Calculated properties

compound  space group  system  method  remark  ΔEf [eV]
MoCr2  P63/mmc  neutral Cr vacancy (12-fold site), 36-atom cell, Cr-rich  PBEsol  -  2.03
Cd2 Mg3 O8 Zn3  P3m1  V_Zn (q = 0) defect (site 2 of 3), relative to the pure elements, supercell of 48 atoms  MACE-MPA-0 (machine-learned potential)  -  4.59
Ge1 V6 W1  Amm2  Ge_V (q = 0) defect (site 1 of 4), relative to the pure elements, supercell of 32 atoms  AM05  doubtful: it includes the strain energy of another functional's geometry  -1.13
Mo2 S8 Ta1 W1  Pm  Mo_S (q = 0) defect (site 5 of 8), relative to the pure elements, supercell of 24 atoms  vdW-DF-cx  doubtful: it includes the strain energy of another functional's geometry  4.78